Computed values

AlFe2Cr [F-43m] by r²SCAN => D_calc 6.257 g/cm^3, mean nearest-neighbour (NN) spacing 2.542 Å, lattice constant a 5.871 Å, mean distance between the chromium site and the 8 closest atoms 2.542 Å
BaPdSn2 [Pnma] by r²SCAN => E_f -0.63 eV/atom
WNb2Si3C6 [P3m1], +6.75% shear strain between [11-20] and [0001] by r²SCAN => calculated band-gap energy 0.00 eV
NiAg8 [I4/mmm] by EAM (force field) => volume 16.6 Å3/atom
AgBC4PN3 [R3m], -1.2% uniaxial strain along [11-20] by PBEsol => E_strained − E_unstrained 0.104 meV/atom, uniaxial stress σ (positive in tension) -0.164 GPa
NbTaPtTe6 [Cm], -3% biaxial strain in the (001) plane by vdW-DF-C09 => electronic density of states near the Fermi level (within about 0.2 eV) 0.211 states/eV per atom
Ga3RhCa4 [Pmm2] by LAK (remark: doubtful: it includes the strain energy of another functional's geometry) => E_f -0.49 eV/atom
Pd3In [Pm-3m], -0.8% uniaxial strain along [111] by HSE06 => electronic density of states near the Fermi level (within about 0.2 eV) 0.417 states/eV per atom, mean Fermi velocity ⟨vF⟩ 6.495 10⁵ m/s
TiTa2Se4 [C2/m] by PBEsol => volume 19.1 Å3/atom
Cu2Ag3Co [C2/m], spins 120° spiral by LDA => net spin moment 0.00 μB/atom
C2Cl4N3P [Cmcm], -1% uniaxial strain along [001] by r2SCAN+D3(BJ) => volume 19.2 Å3/atom
C6H4F8N2O6 [P-1], +1.6% biaxial strain in the (100) plane by HSE06+D3 => lattice constant a 5.005 Å, unit-cell parameter b 6.428 Å, cell length c 9.162 Å, D_calc 2.036 g/cm^3, mean nearest-neighbour (NN) spacing 1.260 Å, shortest bond length from O to its first coordination sphere 1.199 Å
IrPtBaSi2 [I-4m2], on the lattice of BaPtIrGe2 by PBEsol => calculated band-gap energy 0.00 eV
COTe [R3m] by HSE06+D3 => lowest optical-branch frequency at the BZ center (negative for an imaginary mode) 71.08 cm^-1
Mg2Ge5ZnO8 [P4mm] by r2SCAN+rVV10 (remark: doubtful: it includes the strain energy of another functional's geometry) => E_f -1.47 eV/atom
TiPt4SSe9 [P3m1], on the lattice of Hf4TiSSe9 by HSE06 => calculated band-gap energy 0.56 eV